Calculations on gaseous Rh(C5Me5)(cod) (name: (1,5-cyclooctadiene)(pentamethylcyclopentadienyl)rhodium) with ωB97M-V//ωB97X-D3(BJ) yield an energy of the relaxed cation relative to the cation at the neutral geometry of -0.48 eV. Calculations on gaseous HfCl(NMe2)3 (name: chlorotris(dimethylamido)hafnium) with ωB97M-V//ωB97X-D3(BJ) yield an energy of the relaxed cation relative to the cation at the neutral geometry of -0.71 eV. Calculations on gaseous WH6 (name: tungsten hexahydride) with ωB97M-V//ωB97X-D3(BJ) yield an E(cation//rearranged cation) − E(cation//neutral) of -2.33 eV and a change in anion energy upon geometry optimization from the neutral structure of -0.55 eV. With ωB97M-V//ωB97X-D3(BJ), we obtain for gaseous Nb(NtBu)(OH)3 (name: (tert-butylimido)trihydroxoniobium) an energy of the relaxed cation relative to the cation at the neutral geometry of -0.87 eV. With ωB97M-V//ωB97X-D3(BJ), we obtain for gaseous BaCl (name: barium monochloride) an energy of the relaxed cation relative to the cation at the neutral geometry of 0.00 eV and a change in anion energy upon geometry optimization from the neutral structure of -0.07 eV. With ωB97M-V//ωB97X-D3(BJ), we obtain for gaseous NbO(NH2)3 (name: triamidooxoniobium) (remark: a structure keeps a stray imaginary mode) an energy of the relaxed cation relative to the cation at the neutral geometry of -0.23 eV. Calculations on gaseous TiCl2(NH2)2 (name: diamidodichlorotitanium) with ωB97M-V//ωB97X-D3(BJ) yield an energy of the relaxed cation relative to the cation at the neutral geometry of -0.74 eV and a change in anion energy upon geometry optimization from the neutral structure of -0.70 eV. With ωB97M-V//ωB97X-D3(BJ), we obtain for gaseous AlH(OH2) (name: aquahydridoaluminium) (remark: a structure keeps a stray imaginary mode) an energy of the relaxed cation relative to the cation at the neutral geometry of -0.28 eV. With ωB97M-V//ωB97X-D3(BJ), we obtain for gaseous C3H8 (name: propane) an energy of the relaxed cation relative to the cation at the neutral geometry of -0.90 eV. Calculations on gaseous AgF2 (name: silver difluoride) with ωB97M-V//ωB97X-D3(BJ) (remark: a ground state's spin is unsure) yield an energy of the relaxed cation relative to the cation at the neutral geometry of -0.21 eV. With ωB97M-V//ωB97X-D3(BJ), we obtain for gaseous Nb(SiH3)Cl4 (name: tetrachloro(silyl)niobium) an E(cation//rearranged cation) − E(cation//neutral) of -2.14 eV and a change in anion energy upon geometry optimization from the neutral structure of -0.44 eV. With ωB97M-V//ωB97X-D3(BJ), we obtain for gaseous Cu(acac)(CO) (name: (acetylacetonato)(carbonyl)copper) an energy of the relaxed cation relative to the cation at the neutral geometry of -0.36 eV.